Calculated properties

According to an optimally tuned hybrid (PBE-based, with a spin-orbit correction), orthorhombic BaSrTa2O7 [Immm] has a calculated excess of the least direct gap over the band gap, by the optimally tuned hybrid of 0.42 eV.
According to an optimally tuned hybrid (PBE-based), Mg2S2Cl3 [P-1] has a calculated excess of the least direct gap over the band gap, by the optimally tuned hybrid of 0.10 eV, a tuned share of exact exchange at short range of 42.3 % and a spread of the Wannier function that it's tuned on of 5.54 Å².
According to an optimally tuned hybrid (PBE-based, with a spin-orbit correction), Ba4Sb2O [Pcca] has a calculated excess of the least direct gap over the band gap, by the optimally tuned hybrid of 0.00 eV.
According to an optimally tuned hybrid (PBE-based, with a spin-orbit correction), monoclinic OsSi2P4 [Pc] has a calculated excess of the least direct gap over the band gap, by the optimally tuned hybrid of 0.33 eV.
At the an optimally tuned hybrid (PBE-based) level, orthorhombic CO2 [Pnma] shows a calculated excess of the least direct gap over the band gap, by the optimally tuned hybrid of 0.00 eV, a tuned share of exact exchange at short range of 49.6 % and a spread of the Wannier function that it's tuned on of 2.02 Å².
According to an optimally tuned hybrid (PBE-based, with a spin-orbit correction), monoclinic Na2Mo3O10 [C2/c] has a calculated excess of the least direct gap over the band gap, by the optimally tuned hybrid of 0.00 eV.